{"compound": "tetragonal FrGaTe2", "space_group": "I4/mcm", "method": "r²SCAN+rVV10", "density [g/cm³]": 5.98, "energy above competing phases [meV/atom]": 55}
{"compound": "orthorhombic ZrGa2Ge", "space_group": "Cmcm", "method": "r²SCAN", "volume [Å³ per atom]": 18.3}
{"compound": "MgCN2", "space_group": "I-42d", "method": "a fit to the RPA's screening (on r²SCAN's bands)", "inverse range of the screening [Å⁻¹]": 1.53}
{"compound": "NiV2F12", "space_group": "R-3", "method": "optB86b-vdW", "exfoliation energy [meV/Å²]": 16.4}
{"compound": "monoclinic HgBeO2", "space_group": "P2_1", "method": "r²SCAN+rVV10", "shear modulus [GPa]": 26, "Young's modulus [GPa]": 69}
{"compound": "Ta4SbS", "space_group": "Pmma", "method": "r²SCAN", "magnetic moment [μB per atom]": 0.00}
{"compound": "cubic Hg3Ge17", "space_group": "Fd-3m", "method": "r²SCAN+rVV10", "calculated band gap [eV]": 0.47}
{"compound": "monoclinic Sr6Zr3O10S2", "space_group": "P2_1/c", "method": "DD-r²SCANH with spin-orbit coupling", "excess of the least direct gap over the band gap by DD-r2SCANH [eV]": 0.00}
{"compound": "(10-1) monoclinic Mg25Al2O28 surface", "space_group": "C2/m", "method": "r²SCAN", "surface energy [J/m²]": 1.50}
{"compound": "(100) C15 NaAu2 surface", "method": "r²SCAN", "work function [eV]": 3.86}
{"compound": "rhombohedral Ca2BiNbO6", "space_group": "R3", "method": "r²SCAN", "formation energy [eV per atom]": -2.71}
{"compound": "tetragonal Ca3Pd15Bi2", "space_group": "P4/mmm", "method": "r²SCAN", "magnetic moment [μB per atom]": 0.00}
{"compound": "tetragonal Li2CaTiO4", "space_group": "I-42m", "method": "r²SCAN+U", "bulk modulus [GPa]": 85}
{"compound": "(001) orthorhombic YCu6Al6 surface", "space_group": "Immm", "method": "r²SCAN", "adsorption energy of whole NH3 in r2SCAN [eV]": -1.22}
{"compound": "Nd2Mn2O7", "space_group": "Fd-3m", "method": "r²SCAN", "density [g/cm³]": 6.48, "energy above competing phases [meV/atom]": 8}
{"compound": "Sr8Hf3Ge5O24", "space_group": "Pm-3m", "method": "an optimally tuned hybrid with spin-orbit coupling", "calculated band gap [eV]": 5.55}
{"compound": "Li2MgZrO4", "space_group": "I-4m2", "method": "HSE06", "calculated least direct gap [eV]": 4.99, "calculated band gap with spin-orbit coupling [eV]": 4.77, "density [g/cm³]": 4.06, "energy above competing phases [meV/atom]": 22}
{"compound": "orthorhombic KNaLa2O4", "space_group": "Pmma", "method": "r²SCAN", "formation energy [eV per atom]": -2.83}
{"compound": "Li2SiTeO6", "space_group": "R3", "method": "r²SCAN+rVV10", "volume [Å³ per atom]": 9.7}
{"compound": "(100) monoclinic K2S2O7 surface", "space_group": "C2/c", "method": "r²SCAN", "surface energy [J/m²]": 0.16}
{"compound": "Ca2Bi12Se21", "space_group": "R-3", "system": "(0001) surface", "method": "r²SCAN", "adsorption energy of whole H2O in r2SCAN [eV]": -0.12}
{"compound": "CaC2-type BaO2", "experiment": "density 5.43 g/cm³ (tetragonal)", "method": "r²SCAN", "density [g/cm³]": 5.65, "cohesive energy [eV/atom]": 4.66}
{"compound": "ZnGe2I6", "space_group": "Pm", "method": "r²SCAN", "magnetic moment [μB per atom]": 0.00}
{"compound": "Ti3Si3As2Te", "space_group": "Pmmn", "method": "r²SCAN", "formation energy [eV per atom]": -0.65}
{"compound": "Pt3Au3Zn2Al4", "space_group": "P-3m1", "system": "(01-14) surface", "method": "r²SCAN", "work function [eV]": 4.84}
{"compound": "orthorhombic ZrTaN3", "space_group": "Pnma", "system": "H interstitial defect", "method": "r²SCAN, against HSE06's band edges", "formation energy of interstitial H⁺ at the valence-band top [eV]": 0.32}
{"compound": "gamma2-Mn5Al8", "space_group": "R3m", "method": "r²SCAN", "bulk modulus [GPa]": 87}
{"compound": "cubic Sr6ZrO8", "space_group": "Fm-3m", "method": "r²SCAN", "shear modulus [GPa]": 59, "Young's modulus [GPa]": 145}
{"compound": "tetragonal CaTi3SiN2", "space_group": "P4/nmm", "method": "r²SCAN", "remark": "the magnetic order is undecided", "largest atomic moment [μB]": 0.09, "magnetisation [T]": 0.04, "size of the spin polarisation at Fermi level [%]": 3, "lead of parallel spins over the best other order [meV per magnetic atom]": 0.0}
{"compound": "orthorhombic CaV2O5", "space_group": "Pmmn", "method": "HSE06", "calculated least direct gap [eV]": 3.33}
{"compound": "Co3NiBe4", "space_group": "Im-3m", "method": "r²SCAN", "formation energy [eV per atom]": -0.26}
{"compound": "monoclinic ordered In0.5Al0.5Se", "space_group": "C2/c", "method": "r²SCAN+rVV10", "density [g/cm³]": 4.47, "energy above competing phases [meV/atom]": 76, "cohesive energy [eV/atom]": 3.71}